Relaxed structures from a DFT study of these cases:
- a Si vacancy with added H near the interface of SiO2 on Si(001) (model 2)
- a Si vacancy near the interface of SiO2 on Si(001) (model 2)

They can include metastable forms and reference structures, such as a clean host or a free molecule. Learned potentials proposed many of the starting structures, and made any amorphous part.

A periodic cell (H6O84Si166, charge -1, net moment 1 μB), relaxed in r2SCAN:
256
Lattice="12.1738 0 0 0 12.1738 0 0.0833 -0.0539 29.9199" pbc="T T T"
H 12.102 8.19 0.074
Si 9.048 6.961 0.218
Si 7.013 10.756 0.561
Si 4.083 5.246 0.669
O 7.829 7.935 0.685
Si 0.903 0.412 0.841
O 8.591 5.574 0.92
H 3.495 1.24 1.123
Si 10.027 3.011 1.103
O 3.84 6.799 1.06
Si 11.142 7.761 1.107
O 2.018 11.426 1.147
Si 4.882 1.765 1.226
Si 12.166 4.094 1.228
Si 10.883 11.643 1.29
O 2.959 9.104 1.887
Si 7.291 8.848 1.961
Si 6.117 0.061 2.229
Si 8.706 4.602 2.24
Si 1.103 2.34 2.318
Si 4.709 3.764 2.379
Si 3.514 7.652 2.417
Si 9.887 1.157 2.499
Si 12.029 6.069 2.472
Si 10.966 9.655 2.49
Si 2.486 10.568 2.463
Si 6.708 4.279 3.55
Si 5.556 8.007 3.518
Si 9.001 9.197 3.645
Si 4.322 11.503 3.629
Si 7.896 0.67 3.657
Si 2.93 3.014 3.694
Si 1.769 6.685 3.712
Si 10.242 5.471 3.832
Si 0.611 10.233 3.843
Si 11.612 1.823 3.894
Si 6.098 6.135 4.912
Si 3.647 1.172 4.992
Si 7.273 2.484 5.017
Si 4.906 9.72 5.029
Si 8.461 11.005 5.043
Si 2.361 4.849 5.063
Si 9.608 7.359 5.067
Si 0.02 12.117 5.148
Si 10.936 3.669 5.177
Si 1.193 8.44 5.18
Si 4.257 5.491 6.324
Si 1.865 0.578 6.438
Si 5.448 1.83 6.383
Si 7.821 6.715 6.427
Si 3.07 9.107 6.417
Si 6.667 10.368 6.424
Si 10.308 11.555 6.427
Si 9.076 3.05 6.451
Si 0.586 4.287 6.501
Si 11.473 7.904 6.452
Si 4.844 3.673 7.735
Si 6.047 0.002 7.779
Si 9.708 1.21 7.786
Si 1.221 2.417 7.789
Si 8.462 4.89 7.796
Si 12.115 6.108 7.837
Si 3.641 7.286 7.759
Si 7.24 8.544 7.792
Si 10.914 9.745 7.807
Si 2.454 10.934 7.794
Si 7.881 0.597 9.126
Si 11.558 1.804 9.14
Si 3.034 3.058 9.142
Si 1.803 6.733 9.147
Si 9.075 9.139 9.14
Si 0.602 10.355 9.142
Si 6.639 4.271 9.153
Si 10.291 5.484 9.175
Si 5.414 7.936 9.151
Si 4.242 11.557 9.182
Si 12.186 -0.006 10.532
Si 3.641 1.225 10.521
Si 7.24 2.401 10.476
Si 10.93 3.63 10.488
Si 2.411 4.896 10.489
Si 6.03 6.128 10.499
Si 9.694 7.342 10.508
Si 1.2 8.555 10.537
Si 8.491 10.963 10.508
Si 4.794 9.722 10.571
Si 9.078 2.985 11.795
Si 0.579 4.287 11.832
Si 7.853 6.765 11.838
Si 1.843 0.616 11.918
Si 5.446 1.828 11.908
Si 4.229 5.49 11.875
Si 11.515 7.98 11.867
Si 6.649 10.386 11.854
Si 10.345 11.534 11.869
Si 2.976 9.103 12.001
Si 8.405 4.842 13.044
Si 9.712 1.179 13.19
Si 1.309 2.523 13.205
Si 4.854 3.681 13.242
Si 12.084 6.129 13.157
Si 7.287 8.618 13.222
Si 6.005 -0.025 13.277
Si 3.556 7.2 13.348
Si 10.965 9.771 13.336
Si 2.419 10.975 13.373
Si 11.594 1.896 14.414
Si 10.16 5.482 14.368
Si 5.481 7.93 14.544
Si 7.875 0.546 14.563
Si 3.061 3.247 14.65
Si 6.711 4.314 14.552
Si 1.634 6.563 14.693
Si 9.095 9.212 14.68
Si 0.59 10.42 14.788
Si 4.252 11.537 14.788
Si 10.968 3.738 15.704
Si 7.443 2.466 15.81
Si 9.388 7.169 15.814
Si 3.696 1.388 15.935
Si 6.372 6.239 15.887
Si 12.159 0.256 15.975
Si 1.121 8.447 16.041
Si 4.853 9.57 16.127
Si 8.497 11.035 16.13
Si 0.515 5.19 16.384
O 7.905 6.709 16.47
Si 4.24 6.005 16.887
Si 11.501 7.182 17.009
Si 9.396 2.669 17.141
Si 10.125 0.335 17.197
Si 5.626 2.02 17.179
Si 1.786 1.12 17.275
Si 3.227 8.172 17.281
Si 6.766 10.003 17.52
O 1.35 4.55 17.634
O 5.527 3.416 18.011
H 2.091 0.096 18.305
O 5.98 0.893 18.296
Si 1.66 3.189 18.466
O 9.13 3.415 18.604
Si 4.397 4.423 18.597
O 11.332 7.419 18.639
O 10.546 9.971 18.707
O 3.026 8.439 18.906
O 3.148 3.466 19.048
Si 6.011 11.624 19
Si 10.658 11.517 19.219
Si 7.344 8.501 19.36
Si 10.462 8.525 19.426
O 6.401 7.174 19.515
O 8.917 8.059 19.463
O 4.534 11.3 19.6
O 0.613 3.16 19.706
O 12.158 11.772 19.813
O 4.985 4.997 19.998
Si 8.998 3.149 20.194
O 6.992 11.697 20.295
O 8.126 1.822 20.446
Si 3.008 8.273 20.513
O 9.633 11.78 20.46
Si 5.497 6.386 20.614
H 7.056 9.291 20.577
O 2.407 0.028 20.82
O 10.451 2.858 20.821
Si 8.242 0.291 20.945
O 11.165 8.748 20.863
O 8.316 4.386 20.992
O 4.202 7.287 21.015
O 1.546 7.781 21.011
Si 3.691 11.224 20.966
Si 0.824 0.004 21.138
Si 12.031 2.865 21.089
O 3.219 9.708 21.215
O 0.338 1.442 21.671
Si 0.1 7.94 21.717
O 6.401 5.958 21.904
O 11.65 6.46 21.868
O 0.154 3.944 22.239
O 4.594 11.641 22.239
Si 7.384 4.723 22.283
O 0.621 11.112 22.314
H 8.179 0.203 22.407
O 6.595 3.362 22.705
Si 12 5.336 22.957
O 0.18 8.712 23.151
Si 12.221 10.277 23.547
O 8.256 5.148 23.591
O 4.969 1.55 23.731
O 1.139 5.836 23.738
Si 4.616 -0.018 23.759
O 10.69 10.748 23.799
O 10.819 5.269 24.04
Si 6.117 2.621 24.063
O 3.158 11.923 24.432
Si 9.43 4.764 24.64
O 5.708 11.399 24.663
O 7.335 1.836 24.806
O 9.569 3.155 24.804
O 8.193 10.609 24.793
O 0.938 10.567 24.883
O 5.495 3.733 25.043
O 3.213 5.165 25.033
O 5.563 6.344 24.95
O 6.281 8.872 24.966
Si 9.71 11.077 25.042
Si 1.638 5.415 25.2
O 9.647 0.515 25.272
Si 6.713 10.373 25.374
Si 8.814 1.894 25.471
Si 4.73 5.062 25.499
Si 2.365 11.018 25.502
O 0.904 4.016 25.62
Si 6.001 7.584 25.885
O 3.249 9.736 25.935
O 9.19 5.476 26.08
O 1.306 6.635 26.217
O 10.293 10.156 26.236
O 2.837 2.513 26.449
H 3.165 1.642 26.685
Si 1.295 2.912 26.743
O 7.336 7.24 26.729
O 0.36 1.561 26.85
O 4.8 7.9 26.924
O 2.148 11.874 26.87
O 6.659 10.52 27.006
O 8.692 2.195 27.052
O 4.755 5.14 27.111
Si 8.264 6.04 27.285
Si 3.696 8.996 27.316
O 11.993 8.473 27.503
Si 1.078 7.42 27.614
Si 11.112 9.846 27.581
Si 0.851 0.24 27.689
O 7.319 4.825 27.797
O 12.029 11.161 27.841
O 2.396 8.303 27.979
O 5.531 2.898 28.083
O 1.121 3.679 28.14
Si 5.781 4.491 28.16
O 5.462 0.281 28.271
O 4.402 10.041 28.343
Si 5.817 10.859 28.381
O 9.328 0.135 28.498
O 9.137 6.631 28.523
Si 8.857 1.686 28.562
O 0.89 6.26 28.742
O 10 9.774 28.78
Si 5.859 1.654 29.058
O 1.224 0.744 29.182
Si 1.286 4.766 29.304
O 7.456 1.699 29.361
O 9.839 2.651 29.409
O 5.463 5.116 29.61
Si 9.389 11.084 29.601
O 2.852 4.716 29.764

A periodic cell (H6O84Si166, charge -2), relaxed in r2SCAN:
256
Lattice="12.1738 0 0 0 12.1738 0 0.0833 -0.0539 29.9199" pbc="T T T"
H 12.069 8.162 0.069
Si 9.023 6.922 0.214
Si 6.999 10.724 0.564
Si 4.073 5.223 0.667
O 7.806 7.904 0.673
Si 0.888 0.4 0.855
O 8.561 5.542 0.924
H 3.48 1.214 1.113
Si 10.021 2.993 1.12
O 3.816 6.772 1.06
Si 11.114 7.736 1.107
Si 4.867 1.736 1.231
Si 12.159 4.079 1.242
O 1.998 11.405 1.152
Si 10.866 11.629 1.292
O 2.939 9.079 1.885
Si 7.274 8.814 1.958
Si 6.1 0.031 2.232
Si 8.687 4.575 2.249
Si 1.087 2.32 2.334
Si 4.696 3.738 2.378
Si 3.493 7.628 2.42
Si 9.869 1.135 2.509
Si 12.007 6.052 2.482
Si 10.941 9.633 2.487
Si 2.465 10.542 2.467
Si 5.537 7.978 3.519
Si 6.691 4.254 3.557
Si 8.98 9.169 3.646
Si 4.302 11.474 3.634
Si 7.876 0.645 3.664
Si 2.917 2.991 3.702
Si 1.749 6.662 3.719
Si 10.22 5.446 3.838
Si 0.588 10.207 3.844
Si 11.592 1.8 3.907
Si 6.077 6.108 4.921
Si 3.627 1.145 4.999
Si 7.25 2.458 5.024
Si 4.888 9.691 5.035
Si 8.437 10.976 5.047
Si 2.34 4.825 5.069
Si 9.583 7.332 5.071
Si 10.912 3.645 5.185
Si 1.169 8.415 5.186
Si 12.169 12.088 5.154
Si 4.235 5.462 6.332
Si 1.84 0.55 6.443
Si 5.427 1.802 6.39
Si 7.8 6.689 6.437
Si 3.047 9.078 6.423
Si 6.649 10.335 6.434
Si 10.281 11.528 6.434
Si 9.053 3.026 6.459
Si 0.564 4.258 6.507
Si 11.448 7.872 6.453
Si 4.816 3.642 7.746
Si 9.685 1.187 7.795
Si 1.196 2.389 7.798
Si 8.438 4.862 7.807
Si 12.091 6.077 7.842
Si 3.617 7.257 7.767
Si 7.222 8.513 7.812
Si 10.881 9.71 7.804
Si 2.422 10.903 7.798
Si 6.024 12.146 7.781
Si 7.857 0.572 9.131
Si 0.561 10.316 9.137
Si 11.534 1.778 9.156
Si 3.005 3.027 9.155
Si 6.613 4.24 9.159
Si 10.27 5.452 9.186
Si 1.778 6.7 9.154
Si 5.391 7.901 9.163
Si 9.062 9.104 9.165
Si 4.213 11.531 9.177
Si 3.606 1.184 10.529
Si 7.202 2.369 10.485
Si 10.912 3.609 10.511
Si 2.382 4.867 10.504
Si 6.001 6.087 10.514
Si 9.688 7.302 10.537
Si 1.163 8.523 10.534
Si 8.476 10.944 10.517
Si 12.155 12.123 10.53
Si 4.76 9.7 10.561
Si 9.045 2.952 11.796
Si 7.832 6.723 11.845
Si 6.616 10.375 11.831
Si 1.803 0.553 11.914
Si 5.399 1.811 11.92
Si 0.562 4.26 11.866
Si 4.198 5.453 11.896
Si 11.519 7.914 11.907
Si 10.327 11.512 11.897
Si 2.939 9.073 11.982
Si 8.367 4.792 13.062
Si 9.686 1.171 13.219
Si 1.286 2.452 13.187
Si 7.247 8.606 13.182
Si 4.743 3.626 13.276
Si 12.129 6.092 13.252
Si 3.522 7.191 13.339
Si 10.944 9.725 13.343
Si 5.977 12.127 13.272
Si 2.393 10.917 13.382
Si 11.574 1.903 14.436
Si 10.152 5.422 14.363
Si 6.63 4.265 14.538
Si 5.442 7.934 14.502
Si 7.835 0.539 14.576
Si 9.039 9.199 14.64
Si 2.922 3.226 14.698
Si 1.74 6.504 14.834
Si 0.566 10.36 14.814
Si 4.242 11.489 14.784
Si 9.222 7.106 15.701
Si 7.385 2.45 15.841
Si 11.004 3.763 15.776
Si 6.248 6.208 15.819
Si 3.646 1.33 15.874
Si 12.153 0.231 15.962
Si 1.233 8.448 16.119
Si 4.91 9.566 16.13
Si 8.501 11.025 16.12
O 7.782 6.664 16.379
Si 0.745 5 16.524
Si 4.112 6.098 16.761
O 10.314 7.271 16.894
Si 9.38 2.651 17.124
Si 10.127 0.32 17.182
Si 1.751 1.168 17.242
Si 5.52 1.981 17.168
Si 11.89 7.071 17.312
Si 3.306 8.246 17.328
Si 6.831 9.981 17.532
O 5.29 3.372 17.975
Si 1.467 3.409 18.125
O 5.877 0.867 18.308
H 2.016 0.255 18.381
Si 4.269 4.54 18.454
O 9.091 3.379 18.595
O 10.68 9.959 18.655
O 2.867 3.805 18.872
O 11.694 7.45 18.909
O 3.05 8.524 18.951
Si 5.999 11.59 18.994
Si 10.685 11.503 19.197
O 0.343 3.458 19.339
Si 7.512 8.48 19.376
O 6.539 7.174 19.548
O 9.095 8.037 19.481
Si 10.633 8.552 19.457
O 4.55 11.179 19.615
O 4.934 5.067 19.851
O 12.143 11.83 19.858
Si 8.995 3.099 20.179
O 6.955 11.691 20.305
O 9.599 11.695 20.404
O 8.128 1.777 20.456
Si 5.529 6.382 20.547
Si 3.043 8.28 20.542
H 7.259 9.287 20.589
O 2.451 -0.007 20.792
O 10.454 2.788 20.789
Si 12.039 3.061 20.821
Si 8.242 0.237 20.929
O 11.265 8.947 20.904
O 8.335 4.341 20.991
O 4.277 7.324 20.994
Si 3.712 11.182 20.984
Si 0.879 0.176 21.089
O 1.597 7.738 21.052
O 0.616 1.739 21.349
O 3.204 9.692 21.311
Si 0.178 8.098 21.747
O 0.123 4.198 21.929
O 6.366 5.869 21.857
O 11.574 6.716 22.034
Si 7.388 4.685 22.263
O 4.609 11.633 22.252
H 8.211 0.138 22.393
O 0.566 11.534 22.44
O 6.631 3.317 22.721
Si 11.975 5.43 22.894
O 0.402 8.968 23.101
Si 0.093 10.488 23.549
O 8.249 5.154 23.568
O 4.972 1.543 23.729
O 1.128 5.804 23.722
Si 4.624 -0.025 23.769
O 10.69 10.768 23.801
O 10.825 5.187 23.99
Si 6.119 2.602 24.074
O 3.178 11.935 24.459
Si 9.424 4.74 24.604
O 5.722 11.393 24.672
O 9.535 3.131 24.771
O 8.205 10.596 24.795
O 7.309 1.816 24.86
O 5.574 6.336 24.934
O 0.919 10.719 24.937
O 5.481 3.728 25.032
O 3.209 5.189 25.008
O 6.303 8.861 24.956
Si 9.717 11.075 25.048
Si 1.624 5.384 25.181
O 9.639 0.509 25.297
Si 6.726 10.363 25.372
Si 8.805 1.885 25.481
Si 4.723 5.067 25.471
Si 2.385 11.051 25.541
O 0.943 3.957 25.595
Si 6.011 7.576 25.869
O 3.235 9.717 25.903
O 9.188 5.446 26.056
O 1.263 6.586 26.216
O 10.306 10.157 26.239
O 2.898 2.506 26.555
O 7.335 7.208 26.722
O 0.44 1.542 26.829
Si 1.348 2.909 26.77
O 4.806 7.893 26.901
O 6.672 10.494 27.006
O 2.2 11.806 26.962
O 8.724 2.217 27.058
O 4.727 5.125 27.09
H 3.585 2.598 27.223
Si 8.255 5.995 27.264
Si 3.694 8.987 27.284
O 12.005 8.481 27.506
Si 1.074 7.404 27.604
Si 11.126 9.86 27.585
Si 0.898 0.233 27.705
O 7.29 4.779 27.757
O 2.407 8.271 27.947
O 12.025 11.185 27.858
O 5.416 2.886 28.086
O 1.086 3.69 28.144
Si 5.751 4.481 28.145
O 5.497 0.266 28.271
O 4.402 10.029 28.317
Si 5.822 10.836 28.374
O 9.259 0.134 28.515
O 9.114 6.569 28.52
Si 8.845 1.7 28.568
O 0.892 6.263 28.755
O 10.001 9.778 28.774
Si 5.837 1.646 29.061
O 1.218 0.759 29.206
O 7.428 1.794 29.335
Si 1.272 4.765 29.316
O 9.847 2.632 29.424
O 5.451 5.11 29.595
Si 9.37 11.074 29.605
O 2.85 4.688 29.746

A periodic cell (H6O84Si166, charge -2), relaxed in r2SCAN:
256
Lattice="12.1738 0 0 0 12.1738 0 0.0833 -0.0539 29.9199" pbc="T T T"
H 12.07 8.174 0.071
Si 9.031 6.94 0.222
Si 7.003 10.739 0.56
Si 4.064 5.232 0.664
O 7.81 7.924 0.666
Si 0.893 0.407 0.833
O 8.559 5.562 0.93
H 3.48 1.22 1.104
Si 10.02 3.003 1.107
O 3.793 6.779 1.056
Si 11.119 7.75 1.113
O 1.998 11.413 1.147
Si 4.865 1.745 1.226
Si 12.158 4.093 1.239
Si 10.871 11.639 1.28
O 2.93 9.089 1.886
Si 7.274 8.828 1.954
Si 6.101 0.043 2.228
Si 8.687 4.583 2.244
Si 1.087 2.328 2.32
Si 4.693 3.747 2.372
Si 3.487 7.638 2.418
Si 9.871 1.145 2.496
Si 12.008 6.062 2.485
Si 10.944 9.649 2.486
Si 2.463 10.555 2.465
Si 6.689 4.261 3.547
Si 5.536 7.989 3.509
Si 8.981 9.18 3.64
Si 4.302 11.486 3.628
Si 7.879 0.655 3.655
Si 2.914 3.001 3.695
Si 1.749 6.673 3.722
Si 10.22 5.452 3.837
Si 0.588 10.221 3.847
Si 11.594 1.808 3.896
Si 6.074 6.117 4.907
Si 3.629 1.157 4.993
Si 7.251 2.467 5.014
Si 4.888 9.702 5.027
Si 8.437 10.986 5.039
Si 2.341 4.833 5.068
Si 9.581 7.339 5.065
Si 10.913 3.651 5.182
Si 1.171 8.427 5.186
Si 12.166 12.104 5.155
Si 4.239 5.474 6.326
Si 1.843 0.563 6.437
Si 5.431 1.815 6.383
Si 7.793 6.693 6.424
Si 11.447 7.88 6.447
Si 3.053 9.09 6.421
Si 6.648 10.349 6.425
Si 10.274 11.54 6.433
Si 9.05 3.032 6.454
Si 0.564 4.268 6.504
Si 4.824 3.656 7.738
Si 6.032 -0.012 7.776
Si 9.668 1.196 7.798
Si 1.196 2.399 7.794
Si 8.432 4.87 7.798
Si 12.09 6.087 7.84
Si 3.623 7.267 7.765
Si 7.212 8.518 7.79
Si 10.878 9.717 7.795
Si 2.435 10.92 7.792
Si 11.526 1.784 9.141
Si 3.014 3.038 9.143
Si 1.782 6.711 9.148
Si 9.045 9.109 9.137
Si 0.571 10.319 9.116
Si 7.843 0.589 9.156
Si 6.614 4.253 9.164
Si 10.261 5.465 9.174
Si 5.397 7.91 9.164
Si 4.231 11.546 9.173
Si 3.622 1.205 10.518
Si 7.189 2.397 10.522
Si 10.891 3.612 10.49
Si 2.39 4.873 10.492
Si 6.019 6.102 10.523
Si 9.67 7.32 10.515
Si 1.179 8.54 10.527
Si 8.462 10.932 10.505
Si 12.142 12.117 10.501
Si 4.779 9.716 10.56
Si 9.047 2.974 11.821
Si 0.549 4.262 11.822
Si 1.812 0.523 11.854
Si 4.2 5.482 11.889
Si 7.844 6.742 11.869
Si 11.501 7.957 11.861
Si 6.626 10.368 11.858
Si 10.319 11.482 11.861
Si 5.375 1.84 11.966
Si 2.966 9.098 11.973
Si 1.206 2.393 13.096
Si 8.407 4.829 13.106
Si 9.665 1.124 13.168
Si 12.084 6.115 13.155
Si 7.271 8.61 13.236
Si 4.758 3.708 13.331
Si 3.558 7.226 13.325
Si 10.955 9.738 13.346
Si 5.975 12.135 13.284
Si 2.389 10.933 13.37
Si 11.529 1.827 14.387
Si 10.195 5.493 14.414
Si 7.849 0.538 14.566
Si 2.858 3.104 14.623
Si 6.676 4.321 14.6
Si 5.469 7.91 14.559
Si 1.663 6.601 14.659
Si 9.085 9.189 14.687
Si 0.596 10.335 14.813
Si 4.231 11.496 14.778
Si 11.178 3.776 15.657
Si 7.511 2.478 15.82
Si 1.301 4.554 15.831
Si 12.18 0.207 15.949
Si 3.699 1.336 15.935
Si 6.359 6.244 15.945
Si 9.406 7.173 15.883
Si 1.075 8.342 16.119
Si 4.832 9.548 16.139
Si 8.507 11.034 16.119
O 7.905 6.704 16.496
Si 4.228 6.02 16.903
Si 9.542 2.714 17.099
Si 11.507 6.931 17.06
Si 10.155 0.338 17.174
Si 5.656 2.027 17.163
Si 1.817 1.026 17.304
Si 3.227 8.148 17.323
O 1.53 4.385 17.457
Si 6.772 10.003 17.505
O 5.546 3.424 17.985
O 5.907 0.887 18.297
H 2.117 12.12 18.274
Si 1.752 3.129 18.46
O 9.216 3.447 18.566
Si 4.428 4.434 18.604
O 11.354 7.374 18.675
O 10.61 9.965 18.674
O 3.02 8.491 18.942
Si 6.014 11.615 18.989
O 3.209 3.444 19.105
Si 10.687 11.509 19.186
Si 7.37 8.523 19.355
Si 10.503 8.522 19.398
O 6.446 7.188 19.538
O 8.945 8.098 19.463
O 0.641 3.245 19.647
O 4.564 11.229 19.623
O 12.177 11.79 19.803
O 5.062 4.972 20.007
Si 9.054 3.162 20.145
O 7.003 11.729 20.277
O 8.18 1.831 20.367
O 9.649 11.759 20.426
Si 3.026 8.261 20.533
Si 5.535 6.38 20.608
H 7.077 9.32 20.567
O 2.442 -0.003 20.808
O 10.496 2.862 20.799
O 11.199 8.775 20.844
Si 8.275 0.308 20.896
Si 12.082 2.907 21.033
O 8.354 4.378 20.971
O 4.223 7.263 21.006
O 1.569 7.751 21.036
Si 3.717 11.187 20.983
Si 0.857 0.024 21.113
O 3.237 9.68 21.28
O 0.428 1.494 21.606
Si 0.112 7.955 21.706
O 6.438 5.956 21.909
O 11.631 6.491 21.894
O 0.182 3.979 22.201
Si 7.421 4.715 22.259
O 0.622 11.172 22.32
O 4.614 11.633 22.253
H 8.219 0.256 22.362
O 6.634 3.353 22.696
Si 12.013 5.349 22.949
O 0.205 8.74 23.134
Si 0.066 10.3 23.532
O 8.293 5.137 23.572
O 4.988 1.551 23.723
O 1.151 5.841 23.74
Si 4.624 -0.015 23.767
O 10.704 10.758 23.793
Si 6.14 2.618 24.048
O 10.853 5.249 24.057
O 3.167 11.927 24.437
Si 9.453 4.746 24.63
O 5.718 11.405 24.678
O 7.348 1.836 24.812
O 9.592 3.137 24.785
O 8.208 10.619 24.78
O 5.611 6.347 24.941
O 0.954 10.569 24.874
O 5.509 3.735 25.026
O 3.244 5.199 24.997
O 6.316 8.874 24.966
Si 9.727 11.076 25.035
Si 1.663 5.403 25.189
O 9.664 0.51 25.284
Si 6.734 10.381 25.37
Si 8.832 1.889 25.465
Si 4.757 5.077 25.465
Si 2.386 11.003 25.498
O 0.99 3.971 25.596
Si 6.034 7.588 25.881
O 3.281 9.708 25.887
O 9.19 5.44 26.079
O 1.306 6.598 26.233
O 10.304 10.144 26.224
O 2.901 2.465 26.626
O 7.359 7.226 26.734
O 0.445 1.554 26.815
Si 1.358 2.918 26.779
O 4.83 7.893 26.917
O 2.157 11.767 26.906
O 8.715 2.211 27.044
O 6.69 10.515 27.004
O 4.742 5.13 27.084
H 3.608 2.693 27.238
Si 8.267 6.007 27.282
Si 3.717 8.995 27.283
O 12.018 8.494 27.506
Si 1.092 7.424 27.611
Si 11.122 9.864 27.577
Si 0.893 0.232 27.678
O 7.299 4.797 27.781
O 11.998 11.205 27.841
O 2.421 8.298 27.951
O 5.421 2.905 28.091
O 1.059 3.712 28.14
Si 5.758 4.498 28.154
O 5.504 0.282 28.263
O 4.417 10.046 28.31
Si 5.835 10.855 28.37
O 9.257 0.141 28.509
O 9.134 6.583 28.529
Si 8.844 1.707 28.558
O 0.905 6.286 28.765
O 9.996 9.782 28.765
Si 5.839 1.659 29.059
O 1.235 0.746 29.18
O 7.431 1.807 29.332
Si 1.27 4.78 29.315
O 9.849 2.642 29.409
O 5.447 5.133 29.598
Si 9.371 11.081 29.598
O 2.851 4.686 29.732
